DFT results

Within r²SCAN+rVV10, the band of the O-H stretch of hydrogen-bonded OH bonded to Si (the lower in wavenumber of 2 such; one mode per cell) at the reacting site before the step O-H* + SiMe3(OMe) → O-SiMe2(OMe)* + CH4 on amorphous SiO2 with 4.1 OH per nm² (1.5 nm² cell) (remark: such values missed their lab check in r2SCAN+rVV10; one small patch, and a learned potential made the glass; rough for a hydrogen-bonded group) is found to have an anharmonic wavenumber estimated from a Morse potential of 3273 cm-1.